Simulation summary

Crystal & Symmetry & System & Theory & Result \\
\hline
YbNaSiO$_{4}$ & Pnma, no. 62 & calculated at 300 K & DFT (r2SCAN) & a-axis lattice thermal conductivity 4.5 W/(m·K); κ$_{ph}$ ∥ b 6.4 W/(m·K); κ$_{ph}$ ∥ c 5.1 W/(m·K) \\
V$_{2}$CrKO$_{7}$ & P2/c, no. 13 & calculated at 600 K & r²SCAN+U & a-axis lattice thermal conductivity 0.86 W/(m·K); κ$_{ph}$ ∥ b 2.5 W/(m·K); κ$_{ph}$ ∥ c 3.2 W/(m·K) \\
CsCrC$_{2}$O$_{6}$ & R-3, no. 148 & calculated at 300 K & r²SCAN+U & a-axis lattice thermal conductivity 4.2 W/(m·K); κ$_{ph}$ ∥ b 4.2 W/(m·K); κ$_{ph}$ ∥ c 1.6 W/(m·K) \\
Mg2Ga2Se2S3 & P-3m1 & at 300 K & r²SCAN+rVV10 & lattice thermal conductivity κ$_{L}$ 7.7 W/(m·K); isotopically pure lattice thermal conductivity 8.0 W/(m·K); lattice thermal conductivity including grain-boundary scattering (100 nm grains) 5.0 W/(m·K); lattice heat diffusivity 4.4 mm²/s; heat capacity at constant volume (C$_{v}$) 1.77 MJ/(m³ K); anharmonic linewidth/frequency (heat-capacity-weighted, %) 1.8 \\